{"compound": "IrAl", "space_group": "Pm-3m, No. 221", "system": "interstitial nitrogen (N_i) diffusion, at 1 bar N2, assuming a dilute solution and no compound formation", "method": "r2SCAN + harmonic transition-state theory", "remark": "not checked against measurements; the real crystal is probably full of vacancies, unlike this ideal one", "log10 of the permeability in atoms/(m s) (100 °C)": -34.5, "log10 of the permeability in atoms/(m s) (400 °C)": -10.9, "log10 of the permeability in atoms/(m s) (800 °C)": 0.1}
{"compound": "CH4 on the Hf/N-terminated (100) surface of HfN", "method": "r2SCAN+rVV10//rev-vdW-DF2", "remark": "the same calculation in rev-vdW-DF2 missed its lab check; the program warned about an electronic state", "adsorption energy (negative if bound) [eV]": -0.29}